TM gives a neutral mercury vacancy (VHg) (site 1 of 5) in cadmium mercury telluride (CdHg$_{5}$Te$_{6}$) in P3m1, trigonal (36-atom host supercell) a calculated gap between filled and empty levels of 0.000 eV.
r2SCAN+D3(BJ)-ATM+SOC gives the (110) surface of Zr4In2N in I41/amd (7.8 Å film) a density of states within about 0.2 eV of the Fermi level of 0.883 states/eV per atom.
GGA-PBEsol gives intermetallic TaMnFeSn in F-43m, cubic a Poisson's ratio (Hill average) of 0.271, a longitudinal speed of sound in a polycrystal of 5.689 km/s, a transverse speed of sound in a polycrystal of 3.187 km/s and an elastic Debye temperature of 438.8 K.
rMS-RPBEl predicts that a neutral He interstitial in K2FeO6I in Fm-3m (40-atom cell, from the pure elements) (remark: not the ground state; doubtful: it includes the strain energy of another functional's geometry) has a formation energy of 2.15 eV.
BEEF-vdW gives a film with its surfaces parallel to the (110) planes of intermetallic MgAgBi (~12 Å thick, outermost Ag replaced by Cu) (remark: doubtful) a work function of 4.23 eV.
HSE12s gives intermetallic TiAuAl in P6$_{3}$/mmc, hexagonal a calculated band gap of 0.00 eV.
MACE-MPA-0 (machine-learned potential) predicts that a (1 0 0)-oriented surface of lanthanum titanium germanide (LaTiGe) in P4/nmm, tetragonal (6.2 Å thin film) has a surface energy of 1.17 J/m².
GGA-PBEsol gives Os substituting for Fe in Ta3W2Fe in P4/mmm (1 in 4) a substitution energy of -0.61 eV.
r²SCAN gives intermetallic Ca$_{6}$AuAg in I4/mmm, tetragonal a density of states within about 0.4 eV of the Fermi level of 0.838 states/eV per atom.
r²SCAN predicts that a neutral zirconium-on-silicon antisite (ZrSi) (next to 6 Sc and 3 Zr) in scandium zirconium silicide (ScZrSi) in P-62m, hexagonal (relative to the pure elements, supercell of 27 atoms) has a formation energy of 3.52 eV.
r2SCAN+D3(BJ)-ATM gives a (11-20)-oriented surface of zirconium carbide (Zr$_{3}$C) in R-3m, rhombohedral (9.7 Å thin film) a density of states within about 0.2 eV of the Fermi level of 1.091 states/eV per atom.
r²SCAN predicts that intermetallic V$_{5}$Pd in C2/m, monoclinic has a shortest distance between two atoms of 2.503 Å.
MS1 gives a neutral lithium interstitial defect (Li$_{\mathrm{i}}$) in cubic cadmium peroxide (24-atom host supercell) a net spin moment of the cell of 1.001 μB and a largest spin moment on one atom of 0.440 μB.
r²SCAN gives scandium rhodium gallium silicide (Sc$_{3}$RhGa$_{3}$Si$_{2}$) in P-62m, hexagonal a formation energy of -0.84 eV per atom.
N12 predicts that Au substituting for Ag in AgTaCl6 in R-3 (1 in 4) has a substitution energy of 1.36 eV.
HISS predicts that a (1 0 0)-oriented surface of intermetallic TaNb$_{2}$Ru$_{5}$ in Pbam, orthorhombic (5.4 Å thin film) has a density of states within about 0.2 eV of the Fermi level of 0.707 states/eV per atom.
r²SCAN predicts that the (010) surface of Sr2N2Cl in C2/c (8.1 Å film) has a surface energy of 0.70 J/m².
LDA predicts that a (0 0 1)-oriented surface of scandium tungsten carbide (Sc$_{2}$W$_{2}$C$_{3}$) in C2/m, monoclinic (15.5 Å thin film) (remark: doubtful: it includes the strain energy of another functional's geometry) has a surface energy of 2.53 J/m².
HISS predicts that a (10-10)-oriented surface of FHK$_{2}$ in R-3m, rhombohedral (6.7 Å thin film) has a calculated band gap of 2.48 eV.
r2SCAN+D3(BJ) predicts that a neutral Zn-on-Ir antisite (next to 4 Ir, 6 Ti and 2 Zn) in Ti5Ir6Zn in C2/m (24-atom cell) has a density of states within about 0.4 eV of the Fermi level of 0.629 states/eV per atom.
r²SCAN gives a neutral plutonium vacancy (VPu) in plutonium nickel silicide (PuNi$_{2}$Si$_{2}$) in I4/mmm, tetragonal (40-atom host supercell) a density of states within about 0.4 eV of the Fermi level of 0.953 states/eV per atom, a spin polarisation near the Fermi level of 0.44 %, a net spin moment of the cell of 4.499 μB and a largest spin moment on one atom of 4.981 μB.
r²SCAN predicts that the (010) surface of Rh5Cu in C2/m (3.8 Å film) has a work function of 5.06 eV.
GGA-PBEsol predicts that bismuth at the silicon position (BiSi) in yttrium palladium silicide (Y$_{2}$Pd$_{5}$Si$_{2}$) in P4/mmm, tetragonal (on 1 of 8 sublattice sites) has a substitution energy of 2.21 eV.
r2SCAN+SOC gives a (1 0 0)-oriented surface of intermetallic Mg$_{2}$LaPt$_{2}$ in I4/mmm, tetragonal (4.1 Å thin film) a work function of 3.40 eV.
HISS predicts that zirconium at the tantalum position (ZrTa) in tantalum niobium manganese boride (TaNbMnB$_{4}$) in Imm2, orthorhombic (on 1 of 5 sublattice sites) has a density of states within about 0.4 eV of the Fermi level of 0.166 states/eV per atom, a spin polarisation near the Fermi level of 3.71 %, a net spin moment of the cell of 14.13 μB and a largest spin moment on one atom of 3.388 μB.
GGA-PBEsol predicts that bismuth at the zirconium position (BiZr) (site 2 of 2) in zirconium chromium selenide (Zr$_{3}$CrSe$_{6}$) in R-3, rhombohedral (on 1 of 9 sublattice sites) has a density of states within about 0.4 eV of the Fermi level of 0.461 states/eV per atom, a spin polarisation near the Fermi level of 10.03 %, a net spin moment of the cell of 9.88 μB and a largest spin moment on one atom of 3.231 μB.
LDA predicts that AgAlLiScSe$_{4}$ in I-4, tetragonal (remark: doubtful: it includes the strain energy of another functional's geometry) has a formation energy of -0.98 eV per atom.
optB88-vdW gives lead at the lutetium position (PbLu) in C$_{2}$LiLuO$_{6}$ in R-3, rhombohedral (on 1 of 4 sublattice sites) a net spin moment of the cell of 0.992 μB and a largest spin moment on one atom of 0.189 μB.
HSE gives tin at the gallium position (SnGa) in Ga$_{3}$InPSb$_{3}$ in R3m, rhombohedral (on 1 of 12 sublattice sites) a calculated widest gap near the Fermi level of 0.273 eV and a calculated gap between filled and empty levels of 0.000 eV.
HISS gives a (0 1 0)-oriented surface of Al$_{2}$CuGaHf$_{3}$Rh$_{2}$ in Amm2, orthorhombic (6.2 Å thin film) a calculated band gap of 0.00 eV.
r2SCAN+rVV10 predicts that a 2D form of zirconium rhenium sulfide (ZrReS$_{4}$) in C2/m, monoclinic (1-layer) has a cleavage energy of 0.36 J/m².
GGA-PBEsol predicts that intermetallic RuCo$_{2}$Ni$_{2}$ in C2/m, monoclinic has a bulk modulus of 244 GPa.